DFT results

Si-Si scission by HF(aq) (Si model cluster: Si(OH)F2-SiH3), 3 added explicit waters, c(etchant) = 1 mol/L, along the associative path
functional: LC-ωPBE-D3(BJ)/SMD//B3LYP-D4
remark: this method missed its lab check
Gibbs energy of the product complex relative to the separated reactants (25 °C): -81.2 kJ/mol

aqueous-phase hydrolysis of the B-O linkage by water in the B(OH)2-OB(OH)2 cluster representing B2O3, extra explicit H2O: 3, medium: pure water, mechanism: associative
functional: PBE0-D3(BJ)/SMD//B3LYP-D4
remark: this method missed its lab check
Gibbs energy of the product complex relative to the separated reactants (25 °C): -0.7 kJ/mol

aqueous cleavage of the Si-O bond of Si(C2H5)(OH)2-OSiH3 (a cluster model of a low-k film or a silane's monolayer) by HF with H3O⁺, associative route in 1 M pre-associated etchant with 3 extra explicit solvent waters
functional: ωB97M-V/C-PCM//B3LYP-D4
remark: this method missed its lab check
Gibbs energy of the product complex relative to the separated reactants (25 °C): 16.7 kJ/mol

breaking of the Sn-O bond in a cluster model of SnO2, Sn(OH)3-OSn(OH)3, on reaction with F⁻ in the aqueous phase, microsolvated by 4 extra waters, 1 mol/L etchant, metal binds the entering ligand first
functional: ωB97M-V/SMD//B3LYP-D4
remark: this method missed its lab check; includes the metal's uptake of water; the metal may hold too few waters; forms with a further bridge, which can be much lower, were left out
Gibbs energy of the product complex relative to the separated reactants (25 °C): -84.7 kJ/mol

Si-O bond breaking by H3PO4(aq) in SiO2 modeled as a SiF3-OSiH3 cluster, 3 added explicit waters, c(etchant) = 1 mol/L, along the associative path
functional: LC-ωPBE-D3(BJ)/SMD//B3LYP-D4
remark: this method missed its lab check
Gibbs energy of the product complex relative to the separated reactants (25 °C): 25.8 kJ/mol

In-Sb bond breaking by H3PO4(aq) in InSb modeled as an InCl2(H2O)-SbH2 cluster, microsolvated by 3 extra waters, 1 mol/L etchant, metal binds the entering ligand first
functional: ωB97M-V/C-PCM//B3LYP-D4
remark: this method missed its lab check; includes the metal's uptake of water; the metal may hold too few waters
Gibbs energy of the product complex relative to the separated reactants (25 °C): 33.8 kJ/mol

the aqueous cleavage of the Si-O bond of SiF2-O in the ring SiF2O(SiH2O)2 (a cluster model of strained SiO2) by water, 3 further explicit waters, in pure water, associative path
functional: ωB97M-V/SMD//B3LYP-D4
remark: this method missed its lab check
Gibbs energy of the product complex relative to the separated reactants (25 °C): 2.6 kJ/mol

Si–Si bond cleavage in the silicon cluster model Si(OH)3-SiH3 by OH⁻ in the presence of N(CH3)4⁺ in aqueous solution, associative route in 1 M pre-associated etchant with 3 extra explicit solvent waters
functional: ωB97M-V/C-PCM//B3LYP-D4
remark: this method missed its lab check
Gibbs energy of the product complex relative to the separated reactants (25 °C): -131.7 kJ/mol

Si-O bond breaking by HF2⁻(aq) in SiO2 modeled as a Si(OSiH3)(OH)2-OH cluster, 3 added explicit waters, c(etchant) = 1 mol/L, along the associative path
functional: DLPNO-CCSD(T)/CBS//B3LYP-D4 plus ωB97M-V/SMD solvation
remark: this method missed its lab check
Gibbs energy of the product complex relative to the separated reactants (25 °C): 1.0 kJ/mol

the aqueous cleavage of the Si-Si bond of Si(SiH3)(OH)2-SiH3 (a cluster model of silicon) by water (helped by F⁻), 3 further explicit waters, etchant at 1 mol/L, associative path
functional: LC-ωPBE-D3(BJ)/SMD//B3LYP-D4
remark: this method missed its lab check
Gibbs energy of the product complex relative to the separated reactants (25 °C): -90.0 kJ/mol

Si-Si scission by NH3(aq) (Si model cluster: Si(SiH3)(OH)2-SiH3), 3 added explicit waters, c(etchant) = 1 mol/L, along the associative path
functional: r²SCAN-D4/SMD//B3LYP-D4
remark: this method missed its lab check
Gibbs energy of the product complex relative to the separated reactants (25 °C): -52.7 kJ/mol

Si–C bond cleavage by aqueous HF2⁻ in the low-k organosilicate cluster model SiF3-CH3, 4 added explicit waters, c(etchant) = 1 mol/L, along the associative path
functional: ωB97M-V/SMD//B3LYP-D4
remark: this method missed its lab check
Gibbs energy of the product complex relative to the separated reactants (25 °C): -130.6 kJ/mol